r²SCAN-D4//ωB97X-D3(BJ) predicts that the gas-phase dissociative electron attachment e⁻ + Nb(NtBu)(OH)2 → Nb(NtBu)(OH) + OH⁻ (remark: not checked against measurements; a ground state's spin is unsure) has a thermodynamic threshold energy at 0 K of 3.66 eV.

DFT-HSE06 predicts that Ti on In's site next to interstitial O in bixbyite In2O3 (Ia-3) (charge 0, spin 1/2, on the In site with 6 O at a mean 2.19 Å, about C1 symmetry, nucleus: O with 1 Ti at 1.85 Å, 1 O at 2.04 Å and 1 In at 2.15 Å, part of the defect and with the most spin) (remark: this charge is never the stable one) has a ¹⁷O A-tensor eigenvalue of smallest magnitude of 36.0 MHz, an oxygen-17 hyperfine interaction tensor eigenvalue with the middle absolute value of 36.4 MHz, a largest-magnitude principal value of the ¹⁷O hyperfine tensor of -222 MHz and an A_iso^core(¹⁷O) of 77.2 MHz.

r²SCAN-D4//ωB97X-D3(BJ) predicts that the gas-phase reaction e + IrBr → Br⁺ + Ir + 2e (remark: not checked against measurements; includes a large, rough spin-orbit shift) has a thermodynamic threshold energy at 0 K of 15.05 eV.

r²SCAN + transition-state theory with a kT/h prefactor gives O-vacancy defect near the interface between SiO2 and Si(001) (1.3 Å into the amorphous SiO2 from interface 1, total charge +1, reaction: Si-H-Si → Si-Si + H on a nearby anion) (remark: one path at one site in one model; the products have a lower arrangement; not checked against measurements) a log10 of the backward rate constant in s⁻¹, including ZPE correction, at 125 °C of -3.3 and a log10 of the backward rate constant in s⁻¹, including ZPE correction, at 400 °C of 3.5.